{"compound": "monoclinic zirconia", "space_group": "#14", "system": "strontium atom occupying a zirconium lattice site next to a fluorine atom occupying an oxygen lattice site, charge 0, spin 1/2, on the O site with 3 Zr at a mean 2.09 Å, about C1 symmetry, nucleus: Zr with 7 O at 2.04 to 2.31 Å, 3.94 Å from the atom with the most spin", "method": "r2SCAN on HSE06 geometries", "remark": "this charge is never the stable one; the isotropic part is numerically unsure by about 3 MHz; the isotropic part lacks core polarization; in a test radical the isotropic part was over 25% off the all-electron value", "isotropic ⁹¹Zr hyperfine coupling a [MHz]": -7.33}